the dissociation step *CH$_3$NC(CH$_3$)(O)NCH$_3$ → *CH$_3$NC(CH$_3$)O + *CH$_3$N on the (111) facet of Ni was studied in rev-vdW-DF2, where its C-N distance in the transition state (breaking bond) equals 1.99 Å, its magnitude of the transition state's imaginary frequency (rigid slab) equals 414 cm-1, its net Bader charge on the adsorbate in the transition state equals -1.05 e and its zero-point correction to the forward barrier equals -0.06 eV.

the loss of one N atom from adsorbed HCN to the Co/Si-terminated CoSi(100) surface, leaving CH* and N* was studied in rev-vdW-DF2, where its C-N distance in the transition state (breaking bond) equals 1.92 Å, its magnitude of the transition state's imaginary frequency (rigid slab) equals 460 cm-1, its net Bader charge on the adsorbate in the transition state equals -2.15 e and its zero-point correction to the forward barrier equals -0.05 eV.

Within rev-vdW-DF2, the reaction CH3C(C)(CH2)NH2* → CH3C(C)CH2* + NH2* on Mo/N-terminated β-Mo2N(001) is found to have a C-N distance in the transition state (breaking bond) of 2.31 Å, a magnitude of the transition state's imaginary frequency (rigid slab) of 366 cm-1, a net Bader charge on the adsorbate in the transition state of -1.37 e and a zero-point correction to the forward barrier of -0.16 eV.

*CHNH$_2$ → *NH$_2$ + *CH on the Si-terminated (111) facet of C54-TiSi$_2$ was studied in rev-vdW-DF2, where its C-N distance in the transition state (breaking bond) equals 2.03 Å, its magnitude of the transition state's imaginary frequency (rigid slab) equals 437 cm-1, its net Bader charge on the adsorbate in the transition state equals -1.49 e and its zero-point correction to the forward barrier equals -0.10 eV.

the reaction CNH* → NH* + C* on Si-terminated NbSi2(10-12) was studied in rev-vdW-DF2, where its C-N distance in the transition state (breaking bond) equals 2.05 Å, its magnitude of the transition state's imaginary frequency (rigid slab) equals 332 cm-1, its net Bader charge on the adsorbate in the transition state equals -2.47 e and its zero-point correction to the forward barrier equals -0.10 eV.

Within rev-vdW-DF2, the fragmentation of surface-bound CH$_3$NCH into CH$_3$N and CH adsorbates on ZrSi$_2$(021) (Si as the terminating layer, unit cell edges c < a < b) is found to have a C-N distance in the transition state (breaking bond) of 1.95 Å, a magnitude of the transition state's imaginary frequency (rigid slab) of 412 cm-1, a net Bader charge on the adsorbate in the transition state of -1.99 e and a zero-point correction to the forward barrier of -0.09 eV.

Within rev-vdW-DF2, the dissociation step *CH$_3$C(CH)NC(CH$_3$)(O)NC(CH$_2$)CH$_2$ → *CH$_3$C(CH)NC(CH$_3$)O + *CH$_2$C(CH$_2$)N on the (111) facet of Cu is found to have a C-N distance in the transition state (breaking bond) of 1.90 Å, a magnitude of the transition state's imaginary frequency (rigid slab) of 357 cm-1, a net Bader charge on the adsorbate in the transition state of -1.69 e and a zero-point correction to the forward barrier of -0.04 eV.

Within rev-vdW-DF2, CH$_3$NH(a) → CH$_3$(a) + NH(a) at the Al-terminated Al$_3$Ti(110) surface is found to have a C-N distance in the transition state (breaking bond) of 2.09 Å, a magnitude of the transition state's imaginary frequency (rigid slab) of 564 cm-1, a net Bader charge on the adsorbate in the transition state of -1.33 e and a zero-point correction to the forward barrier of -0.15 eV.

Within rev-vdW-DF2, the reaction CNH* → NH* + C* on N-terminated ε-TaN(10-11) is found to have a C-N distance in the transition state (breaking bond) of 2.35 Å, a magnitude of the transition state's imaginary frequency (rigid slab) of 310 cm-1, a net Bader charge on the adsorbate in the transition state of -1.73 e and a zero-point correction to the forward barrier of -0.07 eV.

the reaction CHNH* → CH* + NH* on Si-terminated IrSi(011) (axes b < a < c) was studied in rev-vdW-DF2, where its C-N distance in the transition state (breaking bond) equals 2.24 Å, its magnitude of the transition state's imaginary frequency (rigid slab) equals 224 cm-1, its net Bader charge on the adsorbate in the transition state equals -1.15 e and its zero-point correction to the forward barrier equals -0.10 eV.

Within rev-vdW-DF2, the reaction CN* → C* + N* on Al/Ni-terminated NiAl(110) is found to have a C-N distance in the transition state (breaking bond) of 2.01 Å, a magnitude of the transition state's imaginary frequency (rigid slab) of 286 cm-1, a net Bader charge on the adsorbate in the transition state of -2.87 e and a zero-point correction to the forward barrier of -0.05 eV.

the elementary step CH$_3$NH$_2$(ad) → CH$_3$(ad) + NH$_2$(ad) on TiSi(210) terminated by Si atoms (axis order b < c < a) was studied in rev-vdW-DF2, where its C-N distance in the transition state (breaking bond) equals 1.92 Å, its magnitude of the transition state's imaginary frequency (rigid slab) equals 444 cm-1, its net Bader charge on the adsorbate in the transition state equals -0.46 e and its zero-point correction to the forward barrier equals -0.19 eV.

the surface reaction CNH_ads → NH_ads + C$_{ads}$ at the Si-terminated (110) surface of Mo$_3$Si was studied in rev-vdW-DF2, where its C-N distance in the transition state (breaking bond) equals 1.94 Å, its magnitude of the transition state's imaginary frequency (rigid slab) equals 528 cm-1, its net Bader charge on the adsorbate in the transition state equals -2.28 e and its zero-point correction to the forward barrier equals -0.01 eV.

Within rev-vdW-DF2, the dissociation step *CH$_3$NH$_2$ → *CH$_3$ + *NH$_2$ on the (111) facet of Ir (remark: a stray imaginary mode, so a lower structure may lie near) is found to have a C-N distance in the transition state (breaking bond) of 1.93 Å, a magnitude of the transition state's imaginary frequency (rigid slab) of 678 cm-1, a net Bader charge on the adsorbate in the transition state of 0.09 e and a zero-point correction to the forward barrier of -0.14 eV.

CNH$_2$* → NH$_2$* + C* on N/Ti-terminated TiN(100) was studied in rev-vdW-DF2, where its C-N distance in the transition state (breaking bond) equals 2.21 Å, its magnitude of the transition state's imaginary frequency (rigid slab) equals 237 cm-1, its net Bader charge on the adsorbate in the transition state equals -0.33 e and its zero-point correction to the forward barrier equals -0.12 eV.

the reaction CH3NH* → CH3* + NH* on Al-terminated Al3Ta(110) was studied in rev-vdW-DF2 (remark: the program warned about an electronic state), where its C-N distance in the transition state (breaking bond) equals 2.28 Å, its magnitude of the transition state's imaginary frequency (rigid slab) equals 430 cm-1, its net Bader charge on the adsorbate in the transition state equals -1.43 e and its zero-point correction to the forward barrier equals -0.18 eV.